DFT results

[r2SCAN with HSE06 band edges] RbLuO2 (R-3m), point defect Ce_Lu, defect formation energy minimized over growth conditions: midgap formation energy = -0.52 eV
[r2SCAN with HSE06 band edges] tetragonal SrSnO3 (I4/mcm), F on O's site, site 4a at 0 0 0.25, in the growth that favours it most: midgap formation energy = -0.40 eV